First-principles data

formula	symmetry	case	functional	remark	result
rhombohedral lead metastannate	R-3c, No. 167	point defect Si_Sn, 1 in every 6 substituted	r2SCAN	-	lattice constant a 5.691 Å; lattice constant c 13.84 Å; mean distance from the doped site to its 6 nearest neighbours 1.843 Å; change in volume per atom -4.143 %
tetragonal ordered Hg0.5Zn0.5S	P-4m2, No. 115	-	r2SCAN	-	calculated widest gap near the Fermi level 0.911 eV; calculated gap between filled and empty levels 0.911 eV
Cd4ZnS5	Imm2	(100) surface, 8.1 Å film	PBEsol+D3(BJ)	-	calculated smallest direct gap 1.755 eV
Ta2W2Se7Te	Pm	neutral W vacancy (next to 4 Se and 2 Te), 24-atom cell	OFR2	-	density of states within about 0.4 eV of the Fermi level 0.390 states/eV per atom
tetragonal CoFeBaP2	I-4m2, No. 119	-	PBEsol+DMFT	-	largest lasting moment of a d shell in the paramagnet 0.180 μB; largest instantaneous moment of a d shell 1.716 μB
trigonal AlInB4N6	P3m1, No. 156	-	HISS	-	calculated widest gap near the Fermi level 1.980 eV; calculated gap between filled and empty levels 1.980 eV
monoclinic AlAgSe2O8	C2/m, No. 12	point defect S_Se, 1 in every 8 substituted	r2SCAN+D3(BJ)	doubtful: the cell isn't fully relaxed	substitution energy -3.3 eV
triclinic Ga3Zn8Sr3	P-1, No. 2	neutral point defect V_Zn (6-fold site), calculated in a cell of 28 atoms	r2SCAN+D4	-	density of states within about 0.4 eV of the Fermi level 0.401 states/eV per atom
tetragonal Ag6GeSO8	I41/amd, No. 141	-	PBEsol	-	reflectance at 589 nm 23.29 %; refractive index at 589 nm 2.709; extinction coefficient at 589 nm 0.608; refractive index at 193 nm 2.004; extinction coefficient at 193 nm 0.874
orthorhombic IrCs2OCl5 (001) surface	Cmcm, No. 63	12.9 Å slab	r2SCAN	-	electron affinity 5.1 eV
Sc5In3N8	Pmmm	neutral N vacancy (site 1 of 4), 32-atom cell, from the pure elements	r2SCAN+D3(BJ)	-	defect formation energy 2.5 eV
trigonal elemental phosphorus	P-3m1, No. 164	2D form, 2 ML	HSE06+D3(BJ)	-	ionization potential 6.1 eV